{"formula": "KO8Os2Tl", "sg": "C2/m", "xc": "r²SCAN shifted to the HSE06 gap", "calculated optical absorption onset relative to Eg [eV]": 0.00, "E_onset (direct absorption, α = 10/μm) [eV]": 2.48, "linear absorption coefficient (direct transitions, 589 nm) [per μm]": 0.36, "photovoltaic efficiency limit of a 0.5 μm film from direct optical transitions [%]": 15.6}
{"formula": "Hf2Zr3Cu3", "sg": "Immm", "xc": "r2SCAN", "distance between the nearest hafnium and copper atoms [Å]": 2.73, "distance between the nearest zirconium and copper atoms [Å]": 2.74}
{"formula": "Sc7Zr2", "sg": "Cmcm", "xc": "r2SCAN", "worst-axis resistivity scaling figure of merit ρ0 × λ [×10⁻¹⁶ Ω m²]": 30.9, "charge-current spin polarization Pj [%]": -6}
{"formula": "Y3TaB7", "sg": "Cmcm", "xc": "r2SCAN", "NN B–B separation [Å]": 1.83, "distance between the nearest tantalum and boron atoms [Å]": 2.36, "distance between the nearest yttrium and boron atoms [Å]": 2.67}